Simulation summary

1. CaNi2P2O8 (space group R-3), neutral Ca vacancy, 52-atom cell, from the pure elements: DFT (r2SCAN) defect formation energy 9.9 eV
2. monoclinic La3 Lu4 O12 Y1 (space group Pm): DFT (r2SCAN) (remark: doubtful) mean electron mass 2.56 m_e
3. tetragonal Ca4 In2 O1 (space group I41/amd), (1 1 0) face, thickness t = 8.6 Å: DFT-PBEsol density of states within about 0.2 eV of the Fermi level 0.497 states/eV per atom
4. trigonal N1 Ta1 W1 (space group P31m), (10-10) face, thickness t = 18.0 Å: DFT (r2SCAN) calculated band gap 0.0 eV
5. orthorhombic Mg2 Mn1 Se3 (space group Imm2): PET-OMat-S+D3(BJ) (machine-learned potential) (remark: not the ground state) bulk modulus 51 GPa
6. cubic K2 Nb1 O6 Sn1 (space group Fm-3m), Sn-site Pb (Pb_Sn), site fraction 1/4: HLE17 density of states within about 0.4 eV of the Fermi level 0.572 states/eV per atom
7. Sr2ScBiO6 (space group R-3), (11-20) surface, 11.6 Å film: vdW-DF (remark: doubtful: it includes the strain energy of another functional's geometry) surface energy 1.1 J/m2
8. hexagonal Ge1 La1 Ni1 (space group P63/mmc): DFT (r2SCAN) density of states within about 0.2 eV of the Fermi level 1.012 states/eV per atom
9. trigonal B1 Ga4 In1 P6 (space group P3m1), neutral Ga on the In site (Ga_In), 48-atom simulation cell: DFT (r2SCAN) mean outward shift of the defect site's first shell of neighbours -0.130 Å, largest shift of a host atom 0.185 Å
10. orthorhombic In1 N3 Sc2 (space group Pmmn), (1 0 0) face, thickness t = 9.6 Å: hybrid DFT (HSE06) electron affinity 3.4 eV
11. Y3CuO6 (space group P-1), (110) surface, 8.6 Å film: hybrid DFT (HSE06) electron affinity 4.1 eV
12. tetragonal Br1 In1 O4 Sb2 (space group P4/mmm): DFT (r2SCAN) onset of strong absorption (10 per μm) 3.160 eV, reflectance at 589 nm 20.82 %, refractive index at 589 nm 2.678, extinction coefficient at 589 nm 0.039, refractive index at 193 nm 1.781, extinction coefficient at 193 nm 2.092